First-principles data

Q: What does GGA-PBEsol give for Ni$_{6}$Ge$_{2}$P (space group P$\bar{6}$2m, #189)?
A: The cell volume per atom is 11.4 A^3/atom.